{"formula": "Au-Zn-Cu compound Au2Zn3Cu3", "sg": "Pmmn", "case": "periodic 2/2 multilayer", "xc": "PBEsol", "heat of formation [eV atom⁻¹]": -0.13}
{"formula": "Fe-Co-Pt-Ni compound FeCoPt2Ni2", "sg": "P-6m2", "case": "periodic 1/1 multilayer", "xc": "r2SCAN", "density of states within about 0.4 eV of the Fermi energy [states/eV per atom]": 0.709, "spin polarization near the Fermi level [%]": -61.30, "largest on-site spin moment [μ_B]": 3.324}
{"formula": "lead diselenide", "sg": "Pnnm", "xc": "rSCAN", "median ħω of optical transitions [eV]": 3.289}
{"formula": "antiperovskite NTi3Tl", "xc": "HSE12", "computed band gap [eV]": 0.00}